Al1 In1 Pd2 (space group P4/mmm, #123) by r²SCAN → shear modulus 47 GPa, elastic modulus 128 GPa
Ca3 Mn2 O14 Si4 (space group C2/c, #15) by r²SCAN+U → mean atomic volume 11.8 A^3/atom